DFT results

[LAK on r2SCAN geometries] amorphous In-Ga-Zn oxide (In:Ga:Zn = 1:4:1), O atom (bonded to 3 Ga and 1 Zn at 1.89 to 2.29 Å), defect-free, quenched sample 1 (remark: such values missed their lab check; a learned potential made the glass): NQCC C_Q for ¹⁷O = -4.11 MHz